F6TlW (P-1) / r2SCAN+U / E_hull: 0.0 meV atom⁻¹ / density: 6.47 g/cc